First-principles data

r²SCAN+rVV10 predicts that In$_2$GeSe (I$\bar{4}$2d) (face: (0 0 1)) has a minimum surface energy among terminations of the (001) plane of 0.64 J m-2.
r²SCAN gives Ta$_2$NbC$_2$ (R$\bar{3}$m) (face: (0 0 1)) a minimum surface energy among terminations of the (001) plane of 2.75 J m-2.
r²SCAN+rVV10 predicts that ordered Mg$_{0.25}$Zn$_{0.75}$O (I$\bar{4}$2m) has a minimum surface energy among terminations of the (001) plane of 2.031 J m-2.
r²SCAN+rVV10 predicts that Sc4HfN4 (R-3m) (face: (0 0 1)) has a minimum surface energy among terminations of the (001) plane of 1.77 J m-2 and a work function Φ of the (001) surface (lowest-energy termination) of 4.59 eV.
r²SCAN predicts that scheelite-type HfGeO$_4$ (face: (0 0 1)) has a minimum surface energy among terminations of the (001) plane of 1.19 J m-2.
r²SCAN gives Hf$_2$TaAlC$_2$ (P6$_3$/mmc) (face: (0 0 1)) a minimum surface energy among terminations of the (001) plane of 1.95 J m-2 and a work function Φ of the (001) surface (lowest-energy termination) of 3.89 eV.
r²SCAN+rVV10 predicts that cubic In$_2$Ge$_2$O$_7$ has a minimum surface energy among terminations of the (001) plane of 1.772 J m-2.
r²SCAN predicts that SrSeO$_4$ (I4$_1$/a) has a minimum surface energy among terminations of the (001) plane of 0.48 J m-2.
r²SCAN+rVV10 gives Cu2ZnSnS4 (I-42m) (face: (0 0 1)) a minimum surface energy among terminations of the (001) plane of 0.56 J m-2.
r²SCAN gives Y$_2$BiO$_2$ (I4/mmm) (face: (0 0 1)) a minimum surface energy among terminations of the (001) plane of 0.89 J m-2 and a work function Φ of the (001) surface (lowest-energy termination) of 4.88 eV.
r²SCAN predicts that Ag$_2$HgGeSe$_4$ (I$\bar{4}$2m) has a minimum surface energy among terminations of the (001) plane of 0.215 J m-2.
r²SCAN gives ZrGe2O6 (P-31m) (face: (0 0 1)) a minimum surface energy among terminations of the (001) plane of 1.48 J m-2.
r²SCAN+rVV10 predicts that wulfenite (PbMoO4) (I41/a) has a minimum surface energy among terminations of the (001) plane of 0.489 J m-2.
r²SCAN+rVV10 predicts that Ba$_2$TeF$_2$ (I4/mmm) has a minimum surface energy among terminations of the (001) plane of 0.752 J m-2.
r²SCAN gives LaPdCuGa2 (P4/nmm) (face: (0 0 1)) a minimum surface energy among terminations of the (001) plane of 0.79 J m-2 and a work function Φ of the (001) surface (lowest-energy termination) of 2.13 eV.
r²SCAN gives Th$_2$Au$_2$In (P4/mbm) (face: (0 0 1)) a minimum surface energy among terminations of the (001) plane of 1.32 J m-2 and a work function Φ of the (001) surface (lowest-energy termination) of 4.23 eV.